Calculated properties

r²SCAN+SOC gives orthorhombic PdSi (-2% isotropic strain within the (001) plane) an electronic density of states near the Fermi level (within about 0.2 eV) of 0.268 states/eV per atom, an E_strain of 8.557 meV per atom and a direction-averaged in-plane stress σip (positive for tension) of -4.714 GPa.
OFR2 gives Ca₂AgSn [Fm-3m] an electronic density of states near the Fermi level (within about 0.2 eV) of 0.415 states/eV per atom and a mean magnitude of the group velocity on the Fermi surface of 5.769 10⁵ m/s.
PBEsol gives Hf₂MoIn [P4/mmm] (P = 2 GPa) an electronic density of states near the Fermi level (within about 0.2 eV) of 0.556 states/eV per atom and a mean magnitude of the group velocity on the Fermi surface of 4.312 10⁵ m/s.
r2SCAN predicts that Ta₄Al₃ [P6/mmm] has an electronic density of states near the Fermi level (within about 0.2 eV) of 0.727 states/eV per atom.
SCAN+rVV10 predicts that TaNi6In [P-6m2] has an electronic density of states near the Fermi level (within about 0.2 eV) of 0.410 states/eV per atom.
r²SCAN+SOC predicts that SiSe₂F₅ [C2/m] (under +1.5% shear between [100] and [010]) has an electronic density of states near the Fermi level (within about 0.2 eV) of 0.111 states/eV per atom.
r²SCAN-L predicts that LaPtGe₂Sn [I4mm] has an electronic density of states near the Fermi level (within about 0.2 eV) of 0.300 states/eV per atom.
r2SCAN predicts that MgH₂ [Fm-3m] has an electronic density of states near the Fermi level (within about 0.2 eV) of 0.058 states/eV per atom and an E − E_rutile of 113.2 meV per atom.
r2SCAN gives Au₂In₂Sb [P-3m1] (under uniaxial strain of -4.5% in the [11-20] direction) an electronic density of states near the Fermi level (within about 0.2 eV) of 0.372 states/eV per atom.
HSE06 gives Ba₂CuIn [Fm-3m] an electronic density of states near the Fermi level (within about 0.2 eV) of 0.758 states/eV per atom, a mean magnitude of the group velocity on the Fermi surface of 3.963 10⁵ m/s, a G_Hill of 8.95 GPa, a Hill-averaged Young's modulus of 23.65 GPa, an elastic stiffness coefficient c11 of 27.47 GPa and an elastic stiffness coefficient c12 of 19.40 GPa.
rev-vdW-DF2 gives Sr₂Ag₃In [Cm] (P = 1 GPa) an electronic density of states near the Fermi level (within about 0.2 eV) of 0.588 states/eV per atom.
LDA predicts that MgNbI₄ [R-3m] has an electronic density of states near the Fermi level (within about 0.2 eV) of 0.478 states/eV per atom.
HISS gives BaYZn4 [Immm] (on the lattice of CaYZn4) an electronic density of states near the Fermi level (within about 0.2 eV) of 0.550 states/eV per atom.
LDA predicts that SrMn₂Bi₂ [P-3m1] (remark: not the ground state) has an electronic density of states near the Fermi level (within about 0.2 eV) of 1.119 states/eV per atom, a spin polarization near the Fermi level of -57.60 % and a maximum local spin moment of 3.955 μB.
PBEsol+SOC gives TiSTe [C2/m] an electronic density of states near the Fermi level (within about 0.2 eV) of 0.349 states/eV per atom.
HISS gives BaRh₃Al₂ [P6/mmm] (in the BaRh₃Sn₂ lattice) (remark: doubtful: differences from other cells or methods may come from unequal k-meshes, smearings or other settings) an electronic density of states near the Fermi level (within about 0.2 eV) of 0.334 states/eV per atom.